[HSE06] wurtzite ZnO (space group P63mc), N on O's site next to interstitial Li, charge +1, spin 1/2, about Cs symmetry, nucleus: Zn with 3 O at 1.97 to 2.00 Å and 1 N at 1.98 Å, 1.98 Å from the atom with the most spin (remark: the isotropic part lacks core polarization): isotropic part of the zinc-67 hyperfine coupling = -10.2 MHz, axial component (A∥ − A_iso)/2 of the ⁶⁷Zn hyperfine tensor = 3.62 MHz
[HSE06] HfSiO4 (space group I4_1/amd, no. 141), substitutional zinc impurity at the hafnium site, charge -1, spin 1/2, about Cs symmetry, nucleus: Zn with 6 O at 2.06 to 2.26 Å, part of the defect, 2.7 Å from the atom with the most spin (remark: this charge is never the stable one; the isotropic part lacks core polarization): isotropic part of the zinc-67 hyperfine coupling = -5.72 MHz, axial component (A∥ − A_iso)/2 of the ⁶⁷Zn hyperfine tensor = 0.64 MHz
[PBEsol on HSE06 geometries] hexagonal GaN, zinc–zinc complex (Zn_Ga–Zn_Ga), charge 0, spin 1, about Cs symmetry, nucleus: Zn with 4 N at 1.99 to 2.06 Å, part of the defect, 2.06 Å from the atom with the most spin, mean of 2 alike (remark: probably depends on the cell's size; the isotropic part lacks core polarization): isotropic part of the zinc-67 hyperfine coupling = -12.3 MHz, axial component (A∥ − A_iso)/2 of the ⁶⁷Zn hyperfine tensor = 2.21 MHz
[DD-PBE0 on HSE06 geometries] rutile SnO2 (space group P42/mnm), N on O's site next to Zn on Sn's site, charge 0, spin 1/2, about C1 symmetry, nucleus: Zn with 5 O at 1.92 to 2.22 Å, part of the defect, 2.46 Å from the atom with the most spin (remark: the isotropic part lacks core polarization): isotropic part of the zinc-67 hyperfine coupling = -10.5 MHz, axial component (A∥ − A_iso)/2 of the ⁶⁷Zn hyperfine tensor = -1.87 MHz